Computed values

compound, symmetry, method, result
Cr4Al(01-15) surface, R-3m, r2SCAN, surface energy 2.43 J/m²
2H-SnS2, P-3m1, vdW-DF-cx, volume 22.7 Å³ per atom